| crystal | symmetry | system | functional | remark | result | expt. |
|---|---|---|---|---|---|---|
| the gas-phase dissociative ionization e⁻ + SbCl3(py) → SbCl2(py) + Cl⁺ + 2 e⁻ | - | py: pyridine | ωB97M-V//ωB97X-D3(BJ) | not checked against measurements | thermodynamic threshold (T = 0 K) 16.44 eV | - |
| non-crystalline sp² BN | - | reaction B-N + H2S → B-SH + H-N of one molecule with one B-N bond, at one B–N bond of 1.41 Å, chosen for a low-energy transition state, attacked B 3-coordinate in N, leaving N 3-coordinate in B at 112° and 123° to the bond, reactant structure without the molecule | r2SCAN+rVV10 | the glass is a bond-switching model | q_Bader(attacked B) 2.26 e; net Bader charge on the departing N -2.28 e | - |
| ZrSiO4 | I41/amd | La on Zr's site next to interstitial H, charge +2, spin 1, about C1 symmetry, nucleus: H with 1 O at 0.99 Å and 1 La at 2.67 Å, part of the defect, 6.53 Å from the atom with the most spin | PBEsol on HSE06 geometries | the defect's images may have set the spin's place | ¹H isotropic hyperfine coupling constant -0.06 MHz; ¹H anisotropic hyperfine constant b (A∥ = a + 2b) 0.18 MHz; Voronoi spin population of the atom 0.000 electrons | - |
| RuO2 | P42/mnm | rutile-type structure | RPBE | - | cell length a 4.561 Å; lattice parameter c 3.134 Å | a = 4.491, c = 3.106 Å (tetragonal, 298 K) |
| fluorinated anatase TiO2(101) bearing F at 5.2 terminal and 5.2 bridging sites per nm² | - | surface Ti atom (bonded to 2 F and 4 O, and to O of the adsorbate; 1.5 Å below the adsorbate-free surface's top heavy atom) beside intact adsorbed MeOH, adsorbed at an areal density of 0.86/nm² | r2SCAN+rVV10 | - | d_min(Ti–F) 1.76 Å; longest Ti–F bond 1.96 Å; d_min(Ti–O) 1.89 Å; longest Ti–O bond 2.23 Å; Ti(surface)-O(adsorbate) bond distance 2.18 Å | - |
| Si monovacancy near the interface between HfSiO4 and Si(001) | - | upper Si(001)/HfSiO4 interface 1, 8.6 Å into the Si, site with 4 Si bonding partners, EF at the VBM of Si, against Si | HISS | one site in one model; a nearby site is lower; a lower state of another sort isn't counted; not checked against measurements | formation energy for a defect charge of +2 4.32 eV | - |
| cobalt disilicide | #225 | free-standing 1.13 nm thick (110) film, 6 atomic layers thick, top surface covered by an ordered nitrogen overlayer at 5 atoms nm⁻² | r²SCAN | not checked against measurements; the adsorbed layer is unstable against desorbing as molecules | [E(slab + n N) − E(slab) − (n/2) E(N2)]/n without ZPE 0.02 eV | - |
| (0001) surface of ruthenium with every fcc hollow occupied by one hydrogen atom | - | Cl atom (bonded to Al; one of 2 alike) of intact adsorbed AlMeCl2, adsorbed at an areal density of 0.99/nm² | r2SCAN ΔSCF on r2SCAN+rVV10 geometries | its lab check passed, but had no case like this | binding energy of the Cl 2p3/2 photoemission line (zero at the Fermi level, calibrated using one measured line) 198.01 eV | - |
| 4H-SiC(0001), with one OH on each top Si atom | - | ordered monolayer of the silanetriol C10H7F17O3Si (O-H* + R-Si(OH)3 → O-Si(OH)2R* + H2O, R = 1H,1H,2H,2H-perfluorodecyl), 3.49 molecules per nm², 2 per cell | r2SCAN+rVV10 on rev-vdW-DF2 geometries | this kind of calculation missed its lab check; on the hexagonally stacked one of this polytype's two terraces; such changes were mostly too negative; the silanes aren't cross-linked; the uncoated slab has two close forms, which differ in work function | surface-dipole contribution to the work function change on coating (vacuum-level step, no band bending) 0.94 eV | - |
| IGZO | #10 | Co substituting for Ga, Ga and Zn ordered in rows, charge -1, spin 3/2, about Cs symmetry, nucleus: O with 1 Co at 2.02 Å and 3 In at 2.16 to 2.19 Å, 2.02 Å from the atom with the most spin | r2SCAN on HSE06 geometries | - | electric quadrupole interaction constant eQV_zz/h of O-17 0.49 MHz; Voronoi spin population of the atom 0.057 electrons | - |
| SiHOCH3* dissociation to CH3O* and SiH* on the Si termination of ZrSi2(021) (c < a < b setting) | - | - | optB88-vdW//rev-vdW-DF2 | not checked against measurements | energy of reaction with all species adsorbed separately -0.77 eV | - |
| rutile GeO2 | P42/mnm | Au on Ge's site, charge -1, spin 1, about D2h symmetry, nucleus: Ge with 6 O at 1.81 to 1.92 Å, 3.47 Å from the atom with the most spin, mean of 4 alike | PBEsol on HSE06 geometries | - | germanium-73 quadrupole coupling constant (QCC) 28.4 MHz; Voronoi spin population of the atom 0.007 electrons | - |